## La3AlO (space group Pm-3m)
DFT (LDA) results
volume: 23.9 Å³ per atom

## α-nitrogen (space group Pa-3), at 4.5 GPa
rev-vdW-DF2 results
remark: doubtful: the result may have an error that comes from the set-up or the analysis
lowest optical phonon at the zone centre (negative if imaginary): -91.61 cm⁻¹

## CuBiOTe (space group P4/nmm)
HSEsol+SOC results
computed smallest direct gap: 0.342 eV

## Ti3NbZn2 (space group P4/mmm)
optB86b-vdW results
remark: doubtful: it includes the strain energy of another functional's geometry
energy of formation: -0.13 eV per atom

## Au2CuSn (space group R3m), -1.5% biaxial strain in the (10-10) plane
DFT (r2SCAN) results
remark: doubtful
energy relative to the unstrained cell: 1.259 meV/atom

## Zr2Ti3Ir (space group R-3m)
DFT (r2SCAN) results
density of states within about 0.2 eV of the Fermi level: 1.113 states/eV per atom
Drude plasma energy (mean over directions): 2.964 eV
Drude plasma energy (in the basal plane): 2.805 eV
Drude plasma energy (along c): 3.259 eV
resistivity times mean free path, ρλ (mean over directions): 15.28 10⁻¹⁶ Ω m²
resistivity times mean free path, ρλ (in the basal plane): 16.37 10⁻¹⁶ Ω m²

## BiSbTi4O11 (space group Cm)
DFT (PBEsol) results
energy of formation: -2.59 eV per atom

## NbNi (space group P4/mmm)
DFT (LDA) results
remark: without LO-TO splitting
top optical phonon: 246 cm⁻¹